Simulation summary

| Crystal | Space group | Case | experiment | Theory | Remark | Result |
|---|---|---|---|---|---|---|
| LaNiP | P63/mmc | neutral Ni vacancy, Ni-rich | - | DFT (r2SCAN) | - | formation energy E_f 0.68 eV |
| NiAs-type BaO | P63/mmc, #194 | - | BaO (NaCl type, Fm-3m): formation enthalpy -553.5 kJ/mol (298 K) | DFT (r2SCAN) | - | formation energy from the elements -2.74 eV per atom |
| G-phase Ti6Co16Si7 | - | (1 1 1) facet, top layer Co, then 3 Si, Co, 3 Co, 3 Ti, 3 Co and CoSi4 and, on the other side, top layer 3 Co, then 3 Ti, 3 Co and Co | - | DFT (r2SCAN) | - | average surface formation energy 2.36 J/m^2; mean tensile surface stress averaged over in-plane directions 1.3 N/m |
| Zr5C4O | R-3m | (0001) surface, ending in half a plane of O over Zr | - | DFT (r2SCAN) | - | vacuum work function 4.02 eV |
| NiAs-type LaI | - | (10-11) facet, top layer a half layer of La, then I | - | r²SCAN+rVV10 | - | E_surf 0.68 J/m^2 |
| Rh2O3(II)-type In2O3 | - | V_In | - | r²SCAN with HSE06 band edges | further charges may be stable | PL FWHM (300 K, electron capture, initial charge +2) 0.54 eV |
| MgBe2Te3 | Cc, #9 | I_Te, site 4a at 0.36 0.4 0.1, in the growth that favours it most | - | r²SCAN+rVV10 with HSE06 band edges | - | midgap formation energy 1.10 eV |
| 10H-SiC | P3m1, #156 | B_Si, site 1b at 1/3 2/3 0.1 | SiC (4H, P63mc): defect level above the valence band 330 meV (for B, acceptor, average), defect level above the valence band 330 meV (for B, acceptor, average level) | r²SCAN with HSE06 band edges | - | acceptor ionization energy (0/−1) 0.65 eV; (0/−1) acceptor level below the conduction band 2.26 eV |
| Ba3SrCa2Te6 | C2/m, #12 | (5 1 2) facet, top layer BaSrTe2 (out of Ba3SrCa2Te6), then Ba2SrCaTe4 (out of Ba3SrCa2Te6) and Ba3SrCa2Te6, from the bulk band edges | - | hybrid DFT (HSE06) | - | ionisation energy 4.66 eV |
| Cs2CdSn3Se8 | P212121, #19 | Co_Sn, site 4a at 0.23 0.43 0.98 | - | r²SCAN+rVV10 with HSE06 band edges | - | number of unpaired electrons (q = +1) 0.00; number of unpaired electrons (q = -1) 4; number of unpaired electrons (q = -2) 3 |
| ScTiRu2 | Fm-3m, #225 | (1 0 0) facet, top layer a half layer of Ru, then ScTi | - | DFT (r2SCAN) | - | vacuum work function 3.83 eV |
| BiMg2VO6 | Pnma, #62 | (3 0 1) facet, top layer a half layer of O, then a half layer of O and Mg | - | DFT (r2SCAN) | - | occupied surface-state level above the bulk VBM 1.02 eV; mean in-plane tensile surface stress -0.5 N/m |
| zincblende ZnS | F-43m, #216 | pair of S_Zn and Zn_S antisite defects, charge: 0 | - | DFT (r2SCAN) | - | antisite pair formation energy (nearby sites) 7.51 eV |
| SrB2S4 | P21/c, #14 | B_S, site 4e at 0.47 0.2 0.06 | - | hybrid DFT (HSE06) | further charges may be stable | (−1/−2) double acceptor level above the valence band 2.89 eV; (−1/−2) double acceptor level below the conduction band 0.94 eV |
| olivine-type MgAl2S4 | - | Al_S, site 4c at 0.07 0.25 0.77 | - | r²SCAN with HSE06 band edges | further charges may be stable | acceptor ionization energy (0/−1) 3.27 eV; (0/−1) acceptor level below the conduction band 0.79 eV; (−1/−2) double acceptor level above the valence band 3.61 eV; (−1/−2) double acceptor level below the conduction band 0.45 eV; (−2/−3) triple acceptor level above the valence band 3.83 eV; (−2/−3) triple acceptor level below the conduction band 0.23 eV |
| Gd2RuB6 | Pbam, #55 | (0 4 1) facet, top layer B, then 2 B | - | DFT (r2SCAN) | - | E_surf 2.19 J/m^2 |